First-principles data

At the MS-PBEl level, Ca2RuSbO6 in C2/m, #12 (same cell size and shape as Ca2RuBiO6) shows a largest spin moment on one atom of 0.824 μB. At the MACE-MPA-0 (machine-learned potential) level, ZrCo2Sb2 in P-3m1, #164 shows a lowest optical phonon at the zone centre (negative if imaginary) of 60.37 cm⁻¹. According to r²SCAN, NbB2 in P63/mmc (on the lattice of WB2) (remark: doubtful) has a shear modulus (Hill average) of 260.0 GPa, a Young's modulus (Hill average) of 632.4 GPa, an elastic constant C11 of 644.3 GPa, an elastic constant C12 of 162.8 GPa, a Poisson's ratio (Hill average) of 0.216 and a longitudinal speed of sound in a polycrystal of 10.17 km/s. In experiments on unstrained NbB2 (P6/mmm), the Young's modulus is 630 GPa. At the GGA-PBEsol level, Li4Hf2Se5S in Pm, #6 (remark: doubtful) shows a hole mass (harmonic mean over directions) of 0.503 m_e.